- oxygen vacancy in amorphous indium–gallium–zinc oxide (In:Ga:Zn atomic ratio 2:1:1), N = 171 atoms, sample 7: HSE06 + transition-state theory with r²SCAN prefactors (remark: a learned potential made the glass; not checked against measurements; corrected for the glass's own relaxation) Ea(D) of the defect (q = +2, 100–400 °C) 1.26 eV, log10 of the Arrhenius prefactor of the diffusivity in cm²/s for charge +2 between 100 and 400 °C -1.4
- H interstitial in low-density amorphous InGaZnO4 (5.53 g/cm³), N = 168 atoms, sample 2: HSE06 (relaxed in HSE06) + transition-state theory with r²SCAN prefactors (remark: a learned potential made the glass; the activation energy is too high, to judge by measurements) Ea(D) of the defect (q = +1, 100–400 °C) 1.35 eV, log10 of the Arrhenius prefactor of the diffusivity in cm²/s for charge +1 between 100 and 400 °C -1.2
- oxygen vacancy in amorphous indium–gallium–zinc oxide (In:Ga:Zn atomic ratio 1:2:1), N = 171 atoms, sample 4: HISS + transition-state theory with r²SCAN prefactors (remark: a learned potential made the glass; not checked against measurements; corrected for the glass's own relaxation) Ea(D) of the defect (q = +2, 100–400 °C) 1.92 eV, log10 of the Arrhenius prefactor of the diffusivity in cm²/s for charge +2 between 100 and 400 °C -1.7
- O-vacancy defect in an a-Ga-Zn-O film composition of Ga:Zn = 1:5 (atomic), sample mean: HSE06 (relaxed in HSE06) + transition-state theory with r²SCAN prefactors (remark: a learned potential made the glass; not checked against measurements) Ea(D) of the defect (q = +2, 100–400 °C) 1.52 eV
- oxygen vacancy in amorphous indium–gallium–zinc oxide (In:Ga:Zn atomic ratio 3:1:1), sample mean: HISS + transition-state theory with r²SCAN prefactors (remark: a learned potential made the glass; not checked against measurements) Ea(D) of the defect (q = +2, 100–400 °C) 1.51 eV
- O-vacancy defect in an a-In-Ga-O film composition of In:Ga = 1:5 (atomic), N = 180 atoms, sample 5: r²SCAN + transition-state theory (remark: a learned potential made the glass; not checked against measurements) Ea(D) of the defect (q = +2, 100–400 °C) 1.37 eV, log10 of the Arrhenius prefactor of the diffusivity in cm²/s for charge +2 between 100 and 400 °C -1.5
- hydrogen interstitial defect in a-In-Ga-O, In/Ga = 2/1, N = 180 atoms, sample 6: DD-PBE0 + transition-state theory with r²SCAN prefactors (remark: a learned potential made the glass; the activation energy is too high, to judge by measurements) Ea(D) of the defect (q = +1, 100–400 °C) 1.43 eV, log10 of the Arrhenius prefactor of the diffusivity in cm²/s for charge +1 between 100 and 400 °C -1.1
- hydrogen interstitial defect in a-Ga-Zn-O, Ga/Zn = 1/1, sample mean: HSE06 + transition-state theory with r²SCAN prefactors (remark: a learned potential made the glass; the activation energy is too high, to judge by measurements) Ea(D) of the defect (q = +1, 100–400 °C) 1.18 eV
- hydrogen interstitial defect in a-In-Zn-O, In/Zn = 1/1, N = 162 atoms, sample 5: DD-PBE0 + transition-state theory with r²SCAN prefactors (remark: a learned potential made the glass; the activation energy is too high, to judge by measurements) Ea(D) of the defect (q = +1, 100–400 °C) 1.35 eV, log10 of the Arrhenius prefactor of the diffusivity in cm²/s for charge +1 between 100 and 400 °C -0.8
- hydrogen interstitial defect in a-In-Ga-O, In/Ga = 3/1, sample mean: HSE06 + transition-state theory with r²SCAN prefactors (remark: a learned potential made the glass; the activation energy is too high, to judge by measurements) Ea(D) of the defect (q = +1, 100–400 °C) 1.22 eV
- hydrogen interstitial defect in a-In-Zn-O, In/Zn = 5/1, sample mean: DD-PBE0 + transition-state theory with r²SCAN prefactors (remark: a learned potential made the glass; the activation energy is too high, to judge by measurements) Ea(D) of the defect (q = +1, 100–400 °C) 1.17 eV
- O-vacancy defect in an a-Ga-Zn-O film composition of Ga:Zn = 1:2 (atomic), sample mean: HSE06 (relaxed in HSE06) + transition-state theory with r²SCAN prefactors (remark: a learned potential made the glass; not checked against measurements) Ea(D) of the defect (q = +2, 100–400 °C) 1.53 eV
- interstitial H in amorphous In-Ga-Zn oxide (In:Ga:Zn = 2:1:3), 162-atom sample no. 4: r²SCAN + transition-state theory (remark: a learned potential made the glass; the activation energy is too high, to judge by measurements) Ea(D) of the defect (q = +1, 100–400 °C) 1.18 eV, log10 of the Arrhenius prefactor of the diffusivity in cm²/s for charge +1 between 100 and 400 °C -1.4
- interstitial H in amorphous In-Ga-Zn-O with an In:Ga:Zn atomic ratio of 3:2:1, N = 174 atoms, sample 5: HSE06 + transition-state theory with r²SCAN prefactors (remark: a learned potential made the glass; the activation energy is too high, to judge by measurements) Ea(D) of the defect (q = +1, 100–400 °C) 0.93 eV, log10 of the Arrhenius prefactor of the diffusivity in cm²/s for charge +1 between 100 and 400 °C -2.2
- oxygen vacancy in amorphous indium–gallium–zinc oxide (In:Ga:Zn atomic ratio 2:1:2), N = 161 atoms, sample 4: DD-PBE0 + transition-state theory with r²SCAN prefactors (remark: a learned potential made the glass; not checked against measurements; corrected for the glass's own relaxation) Ea(D) of the defect (q = +2, 100–400 °C) 1.48 eV, log10 of the Arrhenius prefactor of the diffusivity in cm²/s for charge +2 between 100 and 400 °C -1.3
- oxygen vacancy in amorphous indium–gallium–zinc oxide (In:Ga:Zn atomic ratio 1:1:2), N = 162 atoms, sample 3: r²SCAN + transition-state theory (remark: a learned potential made the glass; not checked against measurements) Ea(D) of the defect (q = +2, 100–400 °C) 1.31 eV, log10 of the Arrhenius prefactor of the diffusivity in cm²/s for charge +2 between 100 and 400 °C -0.8